Computed values

With DFT (r2SCAN), we obtain for AlGaIn2N4 [No. 6] (uniaxial ε_[010] = +2%, ε⊥ = 0) a calculated E_gap of 0.98 eV. Calculations on a two-dimensional structure of Nb2PdS6 (biaxially strained in plane by -1%) with rev-vdW-DF2 yield a calculated E_gap of 0.00 eV. With GW (G0W0 from PBE), we obtain for Mo3WS6Se2 [No. 6] (uniaxial strain ε = +1% along [010]) a calculated E_gap of 1.24 eV. Calculations on ordered Sn0.25Ge0.125Si0.625 [No. 8] with hybrid DFT (HSE06) (remark: doubtful: the step to a band edge, which was taken from another method's bands, may not hold here) yield a calculated E_gap of 0.17 eV. Calculations on ordered Sn0.2Si0.8 [No. 12] with DFT (LDA) yield a calculated E_gap of 0.00 eV. With DFT (r2SCAN), we obtain for Lu2AsN2 [No. 139] (at p = 2 GPa) a calculated E_gap of 0.00 eV. With DFT-PBE, we obtain for a two-dimensional structure of SnZrSe4 (+2.4% in-plane uniaxial strain perpendicular to the shortest lattice vector, other dimensions fixed) a calculated E_gap of 0.00 eV. Calculations on ordered Sc0.5Ga0.5N [No. 166] (same cell size and shape as ScInN2) with DFT-PBEsol yield a calculated E_gap of 1.42 eV. Calculations on CuPt-ordered Ga0.5Al0.5As (at p = 1 GPa) with GLLB-SC yield a calculated E_gap of 1.65 eV. With HSE06@PBE, we obtain for Cs6OCl4 [R-3c] (-2% biaxial strain in the (0001) plane) a calculated E_gap of 3.42 eV. With hybrid DFT (HSE06), we obtain for In6Sb5N [P31m] a calculated E_gap of 0.00 eV. Calculations on ordered GaAs0.8Sb0.2 [No. 8] (uniaxial strain ε = +4.5% along [010]) with HSE06@PBE yield a calculated E_gap of 0.21 eV. Calculations on a sheet of MnBr2 with hybrid DFT (HSE06) (remark: not the ground state) yield a calculated E_gap of 4.16 eV. With hybrid DFT (HSE06), we obtain for Cs2AgCrCl6 [P-3m1] a calculated E_gap of 3.09 eV. Calculations on PbTiO3 [Amm2] with DFT-PBE yield a calculated E_gap of 1.93 eV. With HSE06@PBE, we obtain for Zn2Hg3MgS6 [No. 156] a calculated E_gap of 1.22 eV.